crystal, system, method, remark, result
unsupported 6-cation-layer HfO₂ (001) slab cleaved from the tetragonal P42/nmc phase, "1 adsorbed NH₃ per face per 25 Å² surface unit cell, indices based on a 3.6 × 3.6 × 5.2 Å unit cell", LDA on r2SCAN+rVV10 geometries, "not checked against measurements; the film left that phase as it relaxed, and what it became depends on the search", "excess energy per surface area (mean of both faces, relative to the crystal and free NH3 at 0 K) 0.428 J/m²; energy relative to the bulk monoclinic (P21/c) phase and free NH3 at 0 K 227.8 meV per cation"
[Ir(C₃H₄N₂)(H₂O)₅]³⁺ dissolved in water, "octahedral, singlet, ligand bound by 1 ring N, protonated at ring N; ligand, in any protonation state: pyrazole", B3LYP-D4/C-PCM with 12 explicit outer waters, -, mean bond length from Ir to the ligand's ring N 2.013 Å; mean bond length from Ir to water 2.072 Å; number of hydrogen bonds donated to the outer waters 10; number of hydrogen bonds accepted from the outer waters 1
ligand redistribution PtCl₂(CO)₂(g) + Al(C₂H₅)₃(g) → Pt(C₂H₅)Cl(CO)₂(g) + Al(C₂H₅)₂Cl(g), -, r2SCAN-D4//ωB97X-D3(BJ), not checked against measurements, "activation enthalpy at 298 K (from separated reactants, singlet path) -14.7 kJ/mol"
bare β-Ga2O3(010), "surface Ga atom (bonded to 3 O, and to O of the adsorbate; 0.2 Å below the adsorbate-free surface's top heavy atom) beside intact adsorbed MeOH, coverage 0.73 per nm²", HSE06 ΔSCF on r2SCAN+rVV10 geometries, "its lab check passed, but had no case like this; the surface is metastable, as it has a lower form; its calibration, in a metal, may not carry over", "core-level Ga 2p3/2 binding energy (from the vacuum level of the adsorbate-free surface, calibrated to one measured line) 1123.04 eV"